Q: What does ωB97M-V/SMD//B3LYP-D4 give for the wet-etch step in which HF in water breaks the Si-Ge bond of the SiGe cluster model SiH(OH)2-GeH3 (3 further explicit waters, etchant at 1 mol/L, associative path) (remark: this method missed its lab check)?
A: The electronic energy of the reactant complex relative to the separated reactants is -37.9 kJ/mol, the electronic energy of the first transition state relative to the separated reactants (Si-F forms and 2 H transfers) is -4.4 kJ/mol, the electronic energy of the first intermediate relative to the separated reactants (adduct) is -17.7 kJ/mol, the electronic energy of the second transition state relative to the separated reactants (Si-Ge breaks) is 0.3 kJ/mol, the electronic energy of the second intermediate relative to the separated reactants (with the bond broken and a new group on the center) is -20.6 kJ/mol and the electronic energy of the third transition state relative to the separated reactants (H transfer) is -18.9 kJ/mol.

Task: estimate the ωB97M-V/SMD//B3LYP-D4 result for the aqueous cleavage of the Si-O bond of Si(OH)2(O⁻)-OSiH3 (a cluster model of SiO2 in an alkali) by F⁻ (3 further explicit waters, etchant at 1 mol/L, associative path) (remark: this method missed its lab check; continuum solvation is poor at so high a charge).
Answer: electronic energy of the reactant complex relative to the separated reactants -65.6 kJ/mol, electronic energy of the first transition state relative to the separated reactants (Si-F forms) -11.5 kJ/mol, electronic energy of the intermediate relative to the separated reactants (adduct) -17.9 kJ/mol, electronic energy of the second transition state relative to the separated reactants (Si-O breaks) -2.6 kJ/mol and electronic energy of the product complex relative to the separated reactants -51.1 kJ/mol

Q: What does ωB97M-V/SMD//B3LYP-D4 give for acid hydrolysis of the Si–O bond in the SiO2 cluster model Si(OH)3-OSiH3 by aqueous H3O⁺ (no further explicit waters, etchant at 1 mol/L, associative path) (remark: this method missed its lab check; with so few waters the separated reactants lie too high, so the etchant seems too reactive)?
A: The electronic energy of the reactant complex relative to the separated reactants is -37.0 kJ/mol, the electronic energy of the first transition state relative to the separated reactants (Si-O forms) is 39.7 kJ/mol, the electronic energy of the intermediate relative to the separated reactants (adduct) is 2.0 kJ/mol, the electronic energy of the second transition state relative to the separated reactants (Si-O breaks) is 29.9 kJ/mol and the electronic energy of the product complex relative to the separated reactants is 0.6 kJ/mol.

Task: estimate the ωB97M-V/SMD//B3LYP-D4 result for the aqueous-phase oxidation, with HO2⁻ as the oxidant, of the germanium–silicon bond in the Ge(OSiH3)2(SiH3)-SiH3 cluster used to model SiGe under its native oxide (3 further explicit waters, etchant at 1 mol/L, multistep oxidation) (remark: this method missed its lab check).
Answer: electronic energy of the reactant complex relative to the separated reactants -45.4 kJ/mol, electronic energy of the first transition state relative to the separated reactants (Si-O forms) -44.6 kJ/mol, electronic energy of the first intermediate relative to the separated reactants (with the bond whole) -82.3 kJ/mol, electronic energy of the second intermediate relative to the separated reactants (with the bond broken and nothing in its place) -100.2 kJ/mol, electronic energy of the third transition state relative to the separated reactants (Ge-O forms, O-O breaks and H transfer) -60.0 kJ/mol and electronic energy of the product complex relative to the separated reactants -542.8 kJ/mol

Task: estimate the ωB97M-V/SMD//B3LYP-D4 result for the aqueous oxidation of the Ga-As bond of Ga(OH)2(H2O)-AsH2 (a cluster model of GaAs) by H2O2 with H3O⁺ (3 further explicit waters, etchant at 1 mol/L, its parts already together, multistep oxidation) (remark: this method missed its lab check; includes the metal's uptake of water; the metal may hold too few waters).
Answer: electronic energy of the reactant complex relative to the separated reactants -109.5 kJ/mol, electronic energy of the first intermediate relative to the separated reactants (with the bond whole and no new group other than water on the metal after the oxidant has split) -346.2 kJ/mol, electronic energy of the second transition state relative to the separated reactants (2 H transfers) -334.0 kJ/mol, electronic energy of the second intermediate relative to the separated reactants (with the bond whole and no new group other than water on the metal after the oxidant has split) -386.4 kJ/mol, electronic energy of the third transition state relative to the separated reactants (Ga-As breaks) -364.0 kJ/mol and electronic energy of the product complex relative to the separated reactants -411.5 kJ/mol

Task: estimate the ωB97M-V/SMD//B3LYP-D4 result for oxidative attack by H2O2 on the Si–H bond of Si(OH)3-H in water (3 further explicit waters, etchant at 1 mol/L, multistep oxidation) (remark: this method missed its lab check).
Answer: electronic energy of the reactant complex relative to the separated reactants -44.8 kJ/mol, electronic energy of the first transition state relative to the separated reactants (Si-O forms and H transfer) 19.7 kJ/mol, electronic energy of the intermediate relative to the separated reactants (adduct) 11.2 kJ/mol, electronic energy of the second transition state relative to the separated reactants (H-O forms, Si-H breaks, O-O breaks and H transfer) 67.3 kJ/mol and electronic energy of the product complex relative to the separated reactants -494.4 kJ/mol

Task: estimate the ωB97M-V/SMD//B3LYP-D4 result for the aqueous cleavage of the B-N bond of B(OH)2-NHBH2 (a cluster model of boron nitride) by H3PO4 (3 further explicit waters, etchant at 1 mol/L, associative path) (remark: this method missed its lab check).
Answer: electronic energy of the reactant complex relative to the separated reactants -34.4 kJ/mol, electronic energy of the first transition state relative to the separated reactants (B-O forms) -1.2 kJ/mol, electronic energy of the first intermediate relative to the separated reactants (adduct) -8.8 kJ/mol, electronic energy of the second transition state relative to the separated reactants (H transfer) -5.1 kJ/mol, electronic energy of the second intermediate relative to the separated reactants (adduct) -18.0 kJ/mol and electronic energy of the third transition state relative to the separated reactants (4 H transfers) 34.7 kJ/mol

Task: estimate the ωB97M-V/SMD//B3LYP-D4 result for the aqueous cleavage of the Si-Br bond of Si(SiH3)3-Br (a cluster model of silicon after a halogen's etch) by HF (3 further explicit waters, etchant at 1 mol/L, associative path) (remark: this method missed its lab check).
Answer: electronic energy of the reactant complex relative to the separated reactants -26.9 kJ/mol, electronic energy of the first transition state relative to the separated reactants (Si-F forms and 2 H transfers) -20.1 kJ/mol, electronic energy of the intermediate relative to the separated reactants (adduct) -62.6 kJ/mol and electronic energy of the product complex relative to the separated reactants -71.2 kJ/mol

Task: estimate the ωB97M-V/SMD//B3LYP-D4 result for the oxidation of the Ge–Si bond in the SiGe cluster model Ge(SiH3)3-SiH3 by HO2⁻ in water (3 further explicit waters, etchant at 1 mol/L, multistep oxidation) (remark: this method missed its lab check).
Answer: electronic energy of the reactant complex relative to the separated reactants -31.2 kJ/mol, electronic energy of the first intermediate relative to the separated reactants (with the bond whole) -53.9 kJ/mol, electronic energy of the second intermediate relative to the separated reactants (with the bond broken and nothing in its place) -66.4 kJ/mol, electronic energy of the third transition state relative to the separated reactants (Ge-O forms and O-O breaks) -21.6 kJ/mol and electronic energy of the product complex relative to the separated reactants -455.6 kJ/mol

Task: estimate the ωB97M-V/SMD//B3LYP-D4 result for Ge-Ge bond cleavage by aqueous HF in the GeH(GeH3)(SiH3)-GeH3 cluster model of SiGe (3 further explicit waters, etchant at 1 mol/L, direct path with no adduct) (remark: this method missed its lab check).
Answer: electronic energy of the reactant complex relative to the separated reactants -23.7 kJ/mol, electronic energy of the transition state relative to the separated reactants (Ge-F forms, Ge-Ge breaks and 4 H transfers) 122.6 kJ/mol and electronic energy of the product complex relative to the separated reactants -5.5 kJ/mol

Q: What does ωB97M-V/SMD//B3LYP-D4 give for aqueous-phase rupture of the Si–O linkage in Si(OH)F2-OSiH3, a cluster mimicking SiO2, by a pair of HF molecules (3 further explicit waters, etchant at 1 mol/L, its parts already together, associative path) (remark: this method missed its lab check)?
A: The electronic energy of the reactant complex relative to the separated reactants is -29.3 kJ/mol, the electronic energy of the first transition state relative to the separated reactants (Si-F forms) is -26.9 kJ/mol, the electronic energy of the first intermediate relative to the separated reactants (adduct) is -56.9 kJ/mol, the electronic energy of the second transition state relative to the separated reactants (2 H transfers) is -27.1 kJ/mol, the electronic energy of the second intermediate relative to the separated reactants (adduct) is -31.5 kJ/mol and the electronic energy of the third transition state relative to the separated reactants (4 H transfers) is -25.8 kJ/mol.

Task: estimate the ωB97M-V/SMD//B3LYP-D4 result for the wet-etch step in which HF in water breaks the Si-N bond of the SiCN cluster model Si(CH3)3-NHSiH3 (3 further explicit waters, etchant at 1 mol/L, associative path) (remark: this method missed its lab check).
Answer: electronic energy of the reactant complex relative to the separated reactants -34.1 kJ/mol, electronic energy of the first transition state relative to the separated reactants (Si-F forms) -9.0 kJ/mol, electronic energy of the intermediate relative to the separated reactants (adduct) -41.6 kJ/mol, electronic energy of the second transition state relative to the separated reactants (Si-N breaks) -40.8 kJ/mol and electronic energy of the product complex relative to the separated reactants -77.5 kJ/mol

Q: What does ωB97M-V/SMD//B3LYP-D4 give for the aqueous cleavage of the Si-Si bond of Si(OH)3-SiH2CH3 (a cluster model of carbon-doped silicon) by OH⁻ (3 further explicit waters, etchant at 1 mol/L, associative path) (remark: this method missed its lab check)?
A: The electronic energy of the reactant complex relative to the separated reactants is -84.6 kJ/mol, the electronic energy of the first transition state relative to the separated reactants (Si-O forms) is -43.0 kJ/mol, the electronic energy of the intermediate relative to the separated reactants (adduct) is -65.8 kJ/mol, the electronic energy of the second transition state relative to the separated reactants (Si-Si breaks and H transfer) is -38.1 kJ/mol and the electronic energy of the product complex relative to the separated reactants is -191.7 kJ/mol.

Q: What does ωB97M-V/SMD//B3LYP-D4 give for the aqueous cleavage of the Si-N bond of Si(NH2)2F-NHSiH3 (a cluster model of silicon nitride) by acid hydrolysis with H3O⁺ (1 further explicit water, etchant at 1 mol/L, associative path) (remark: this method missed its lab check; with so few waters the separated reactants lie too high, so the etchant seems too reactive)?
A: The electronic energy of the reactant complex relative to the separated reactants is -85.0 kJ/mol, the electronic energy of the first transition state relative to the separated reactants (Si-O forms) is -70.0 kJ/mol, the electronic energy of the first intermediate relative to the separated reactants (adduct) is -105.6 kJ/mol, the electronic energy of the second transition state relative to the separated reactants (2 H transfers) is -80.7 kJ/mol, the electronic energy of the second intermediate relative to the separated reactants (adduct) is -168.6 kJ/mol and the electronic energy of the third transition state relative to the separated reactants (Si-O forms and H transfer) is -96.9 kJ/mol.

Task: estimate the ωB97M-V/SMD//B3LYP-D4 result for the reaction SiH2(OH)-Si(SiH3)3 + F⁻ (Si-Si cleavage, aqueous, Si cluster model) (3 further explicit waters, etchant at 1 mol/L, associative path) (remark: this method missed its lab check).
Answer: electronic energy of the reactant complex relative to the separated reactants -48.8 kJ/mol, electronic energy of the first transition state relative to the separated reactants (Si-F forms) -40.2 kJ/mol, electronic energy of the first intermediate relative to the separated reactants (adduct) -52.5 kJ/mol, electronic energy of the second transition state relative to the separated reactants (Si-Si breaks) -4.0 kJ/mol, electronic energy of the second intermediate relative to the separated reactants (with the bond broken and a new group on the center) -69.4 kJ/mol and electronic energy of the third transition state relative to the separated reactants (H transfer) -35.9 kJ/mol

Task: estimate the ωB97M-V/SMD//B3LYP-D4 result for the aqueous-phase attack of the HF2⁻ ion that cleaves the Si–N bond of Si(NHSiH3)2(OH)-NHSiH3 (a cluster representing silicon nitride) (3 further explicit waters, etchant at 1 mol/L, associative path) (remark: this method missed its lab check).
Answer: electronic energy of the reactant complex relative to the separated reactants -44.3 kJ/mol, electronic energy of the first transition state relative to the separated reactants (Si-F forms) -19.6 kJ/mol, electronic energy of the first intermediate relative to the separated reactants (adduct) -44.1 kJ/mol, electronic energy of the second transition state relative to the separated reactants (2 H transfers) -18.1 kJ/mol, electronic energy of the second intermediate relative to the separated reactants (adduct) -79.8 kJ/mol and electronic energy of the third transition state relative to the separated reactants (Si-N breaks) -64.6 kJ/mol

Q: What does ωB97M-V/SMD//B3LYP-D4 give for the aqueous cleavage of the Si-O bond of SiF3-OSiH3 (a cluster model of SiO2) by water (helped by H2SO4) (3 further explicit waters, etchant at 1 mol/L, its parts already together, associative path) (remark: this method missed its lab check)?
A: The electronic energy of the reactant complex relative to the separated reactants is -29.8 kJ/mol, the electronic energy of the first transition state relative to the separated reactants (Si-O forms) is -18.9 kJ/mol, the electronic energy of the first intermediate relative to the separated reactants (adduct) is -37.3 kJ/mol, the electronic energy of the second transition state relative to the separated reactants (H transfer) is -21.0 kJ/mol, the electronic energy of the second intermediate relative to the separated reactants (adduct) is -24.9 kJ/mol and the electronic energy of the third transition state relative to the separated reactants (H transfer) is -10.7 kJ/mol.

Task: estimate the ωB97M-V/SMD//B3LYP-D4 result for the aqueous cleavage of the Si-Si bond of SiH3-SiH3 (a cluster model of silicon) by HF2⁻ with NH4⁺ (3 further explicit waters, etchant at 1 mol/L, its parts already together, associative path) (remark: this method missed its lab check).
Answer: electronic energy of the reactant complex relative to the separated reactants -17.1 kJ/mol, electronic energy of the first transition state relative to the separated reactants (Si-F forms) 31.2 kJ/mol, electronic energy of the intermediate relative to the separated reactants (adduct) 19.3 kJ/mol, electronic energy of the second transition state relative to the separated reactants (Si-Si breaks and H transfer) 57.7 kJ/mol and electronic energy of the product complex relative to the separated reactants -123.4 kJ/mol

Task: estimate the ωB97M-V/SMD//B3LYP-D4 result for rupture of the silicon–oxygen bond of the low-k organosilicate model compound Si(CH3)(OH)2-OH by H3PO4 in an aqueous medium (3 further explicit waters, etchant at 1 mol/L, associative path) (remark: this method missed its lab check).
Answer: electronic energy of the reactant complex relative to the separated reactants -54.3 kJ/mol, electronic energy of the first transition state relative to the separated reactants (Si-O forms and H transfer) 8.7 kJ/mol, electronic energy of the first intermediate relative to the separated reactants (adduct) -17.3 kJ/mol, electronic energy of the second intermediate relative to the separated reactants (adduct) -15.1 kJ/mol, electronic energy of the second transition state relative to the separated reactants (Si-O breaks) -10.9 kJ/mol and electronic energy of the product complex relative to the separated reactants -63.4 kJ/mol

Task: estimate the ωB97M-V/SMD//B3LYP-D4 result for Si-Si bond cleavage in SiH2(SiH3)-SiH3 (a cluster model of silicon) by HCl in aqueous solution (3 further explicit waters, etchant at 1 mol/L, its parts already together, direct path with no adduct) (remark: this method missed its lab check).
Answer: electronic energy of the reactant complex relative to the separated reactants -19.9 kJ/mol, electronic energy of the transition state relative to the separated reactants (Si-Cl forms, Si-Si breaks and H transfer) 97.7 kJ/mol and electronic energy of the product complex relative to the separated reactants -70.4 kJ/mol

Task: estimate the ωB97M-V/SMD//B3LYP-D4 result for the aqueous SiF3-OGe(OH)3 + HF reaction (Si–O cleavage, SiGe oxide cluster model) (3 further explicit waters, etchant at 1 mol/L, associative path) (remark: this method missed its lab check).
Answer: electronic energy of the reactant complex relative to the separated reactants -43.1 kJ/mol, electronic energy of the first transition state relative to the separated reactants (Si-F forms) -35.4 kJ/mol, electronic energy of the first intermediate relative to the separated reactants (adduct) -78.6 kJ/mol, electronic energy of the second transition state relative to the separated reactants (Si-O forms and H transfer) -53.9 kJ/mol, electronic energy of the second intermediate relative to the separated reactants (adduct) -70.9 kJ/mol and electronic energy of the third transition state relative to the separated reactants (H transfer) -70.4 kJ/mol

Task: estimate the ωB97M-V/SMD//B3LYP-D4 result for the aqueous cleavage of the Si-O bond of Si(CH3)2F-OSiH3 (a cluster model of a low-k organosilicate) by OH⁻ (3 further explicit waters, etchant at 1 mol/L, associative path) (remark: this method missed its lab check).
Answer: electronic energy of the reactant complex relative to the separated reactants -24.0 kJ/mol, electronic energy of the first transition state relative to the separated reactants (Si-O forms) -17.2 kJ/mol, electronic energy of the intermediate relative to the separated reactants (adduct) -62.0 kJ/mol, electronic energy of the second transition state relative to the separated reactants (Si-O breaks) -49.3 kJ/mol and electronic energy of the product complex relative to the separated reactants -69.9 kJ/mol

Task: estimate the ωB97M-V/SMD//B3LYP-D4 result for the reaction with liquid water that breaks the Sn–N bond in a Sn(OH)3-NHSn(OH)3 cluster representing the oxidized surface of tin nitride (3 further explicit waters, in pure water, hydrolysis) (remark: this method missed its lab check; includes the metal's uptake of water; the metal may hold too few waters; forms with a further bridge, which can be much lower, were left out).
Answer: electronic energy of the reactant complex relative to the separated reactants -173.0 kJ/mol, electronic energy of the transition state relative to the separated reactants (Sn-N breaks) -115.4 kJ/mol and electronic energy of the product complex relative to the separated reactants -172.9 kJ/mol

Task: estimate the ωB97M-V/SMD//B3LYP-D4 result for the aqueous cleavage of the Ga-O bond of Ga(OH)2(H2O)-OZn(OH)(H2O)2 (a cluster model of an oxide of In, Ga, Zn or Sn, such as IGZO or ITO) by F⁻ (3 further explicit waters, etchant at 1 mol/L, a path on which the metal first binds the new group) (remark: this method missed its lab check; includes the metal's uptake of water; the metal may hold too few waters; forms with a further bridge, which can be much lower, were left out).
Answer: electronic energy of the reactant complex relative to the separated reactants -80.5 kJ/mol, electronic energy of the first transition state relative to the separated reactants (Ga-F forms) -59.2 kJ/mol, electronic energy of the intermediate relative to the separated reactants (with the bond whole and a new group other than water on the metal) -78.4 kJ/mol, electronic energy of the second transition state relative to the separated reactants (Ga-O breaks) -50.2 kJ/mol and electronic energy of the product complex relative to the separated reactants -63.7 kJ/mol

Task: estimate the ωB97M-V/SMD//B3LYP-D4 result for F⁻-mediated splitting of Si(OH)F2-OSi(OH)3 (SiO2 model cluster) at its Si–O bond under aqueous conditions (3 further explicit waters, etchant at 1 mol/L, associative path) (remark: this method missed its lab check).
Answer: electronic energy of the reactant complex relative to the separated reactants -86.9 kJ/mol, electronic energy of the first transition state relative to the separated reactants (Si-F forms) -76.7 kJ/mol, electronic energy of the first intermediate relative to the separated reactants (adduct) -113.1 kJ/mol, electronic energy of the second transition state relative to the separated reactants (Si-O forms) -74.4 kJ/mol, electronic energy of the second intermediate relative to the separated reactants (adduct) -89.8 kJ/mol and electronic energy of the third transition state relative to the separated reactants (Si-O breaks and 3 H transfers) -41.9 kJ/mol

Q: What does ωB97M-V/SMD//B3LYP-D4 give for the aqueous cleavage of the Si-N bond of Si(NH2)3-N(SiH3)2 (a cluster model of silicon nitride) by H3PO4 with H3O⁺ (3 further explicit waters, etchant at 1 mol/L, its parts already together, associative path) (remark: this method missed its lab check)?
A: The electronic energy of the reactant complex relative to the separated reactants is -97.0 kJ/mol, the electronic energy of the first transition state relative to the separated reactants (Si-O forms) is -92.2 kJ/mol, the electronic energy of the first intermediate relative to the separated reactants (adduct) is -175.4 kJ/mol, the electronic energy of the second transition state relative to the separated reactants (H transfer) is -153.3 kJ/mol, the electronic energy of the second intermediate relative to the separated reactants (adduct) is -162.9 kJ/mol and the electronic energy of the third transition state relative to the separated reactants (Si-O forms) is -160.5 kJ/mol.

Task: estimate the ωB97M-V/SMD//B3LYP-D4 result for the aqueous Si(OSiH3)3-OH + HF2⁻ reaction (Si–O cleavage, SiO2 cluster model) (3 further explicit waters, etchant at 1 mol/L, associative path) (remark: this method missed its lab check).
Answer: electronic energy of the reactant complex relative to the separated reactants -47.3 kJ/mol, electronic energy of the first transition state relative to the separated reactants (Si-F forms and 2 H transfers) -29.0 kJ/mol, electronic energy of the first intermediate relative to the separated reactants (adduct) -50.9 kJ/mol, electronic energy of the second transition state relative to the separated reactants (2 H transfers) -27.2 kJ/mol, electronic energy of the second intermediate relative to the separated reactants (adduct) -45.9 kJ/mol and electronic energy of the third transition state relative to the separated reactants (Si-O breaks) -33.1 kJ/mol

Task: estimate the ωB97M-V/SMD//B3LYP-D4 result for Ge–O bond cleavage in GeH(GeH3)2–OH (germanium cluster model) by HF in aqueous solution (3 further explicit waters, etchant at 1 mol/L, associative path) (remark: this method missed its lab check).
Answer: electronic energy of the reactant complex relative to the separated reactants -39.9 kJ/mol, electronic energy of the first transition state relative to the separated reactants (Ge-F forms and 4 H transfers) 12.3 kJ/mol, electronic energy of the intermediate relative to the separated reactants (adduct) -49.0 kJ/mol and electronic energy of the product complex relative to the separated reactants -49.4 kJ/mol

Task: estimate the ωB97M-V/SMD//B3LYP-D4 result for the reaction Si(SiH3)2(OH)-SiH3 + F⁻ (Si-Si cleavage, aqueous, Si cluster model) (no further explicit waters, etchant at 1 mol/L, associative path) (remark: this method missed its lab check; with so few waters the separated reactants lie too high, so the etchant seems too reactive).
Answer: electronic energy of the reactant complex relative to the separated reactants -58.1 kJ/mol, electronic energy of the first transition state relative to the separated reactants (Si-F forms) -47.9 kJ/mol, electronic energy of the first intermediate relative to the separated reactants (adduct) -75.7 kJ/mol, electronic energy of the second transition state relative to the separated reactants (Si-Si breaks) -40.3 kJ/mol, electronic energy of the second intermediate relative to the separated reactants (with the bond broken and a new group on the center) -47.5 kJ/mol and electronic energy of the third transition state relative to the separated reactants (H transfer) -36.4 kJ/mol

Q: What does ωB97M-V/SMD//B3LYP-D4 give for the Si-Ge oxidation reaction of SiH2(OH)-Ge(GeH3)3 (a molecular model of SiGe) with aqueous peroxyacetic acid (3 further explicit waters, etchant at 1 mol/L, multistep oxidation) (remark: this method missed its lab check)?
A: The electronic energy of the reactant complex relative to the separated reactants is -48.3 kJ/mol, the electronic energy of the first transition state relative to the separated reactants (Si-O forms and H transfer) is -6.1 kJ/mol, the electronic energy of the first intermediate relative to the separated reactants (adduct) is -10.1 kJ/mol, the electronic energy of the second transition state relative to the separated reactants (2 H transfers) is -9.2 kJ/mol, the electronic energy of the second intermediate relative to the separated reactants (adduct) is -41.1 kJ/mol and the electronic energy of the third transition state relative to the separated reactants (Si-O forms, Ge-O forms, Si-Ge breaks and O-O breaks) is 5.7 kJ/mol.

Q: What does ωB97M-V/SMD//B3LYP-D4 give for Si(OH)3–OSiH3 + H2O (aqueous Si–O cleavage, SiO2 cluster model) (1 further explicit water, in pure water, associative path) (remark: this method missed its lab check)?
A: The electronic energy of the reactant complex relative to the separated reactants is -36.8 kJ/mol, the electronic energy of the first transition state relative to the separated reactants (Si-O forms) is 42.7 kJ/mol, the electronic energy of the intermediate relative to the separated reactants (adduct) is 34.3 kJ/mol, the electronic energy of the second transition state relative to the separated reactants (Si-O breaks and 2 H transfers) is 54.6 kJ/mol and the electronic energy of the product complex relative to the separated reactants is -18.8 kJ/mol.

Task: estimate the ωB97M-V/SMD//B3LYP-D4 result for aqueous Si-Si bond oxidation by H2O2 with added HF in the Si(SiH3)F2-SiH3 cluster used to model silicon (3 further explicit waters, etchant at 1 mol/L, its parts already together, multistep oxidation) (remark: this method missed its lab check).
Answer: electronic energy of the reactant complex relative to the separated reactants -24.6 kJ/mol, electronic energy of the first transition state relative to the separated reactants (Si-O forms and H transfer) -11.6 kJ/mol, electronic energy of the intermediate relative to the separated reactants (adduct) -17.3 kJ/mol, electronic energy of the second transition state relative to the separated reactants (Si-O forms, Si-Si breaks, O-O breaks and H transfer) 13.7 kJ/mol and electronic energy of the product complex relative to the separated reactants -608.4 kJ/mol